Computed values

Formula  Space group  System  Theory  Remark  Result
beta-Ga$_{2}$O$_{3}$  C2/m  Ga-site Tc, charge +1, spin 3/2, on the Ga site with 6 O at a mean 2.00 Å, about Cs symmetry, nucleus: Ga with 4 O at 1.82 to 1.89 Å, 3.45 Å from the atom with the most spin, mean of 2 alike  PBEsol on HSE06 geometries  the isotropic part lacks core polarization  Fermi contact term for ⁶⁹Ga 13.3 MHz; ⁶⁹Ga anisotropic hyperfine parameter b (A∥ = a + 2b) 0.92 MHz
alpha-quartz SiO2  P3221  Mg on Si's site next to P on Si's site, net spin 1 μB at charge -2 and 0 μB at charge -3  r2SCAN meta-GGA  one charge is never the lowest (negative U); the pair isn't bound at some charges; an unsure charge correction; such values missed their lab check  Franck–Condon shift d$_{FC}$ in charge state -2, from the geometry of charge state -3 2.69 eV; Franck–Condon shift d$_{FC}$ in charge state -3, from the geometry of charge state -2 2.57 eV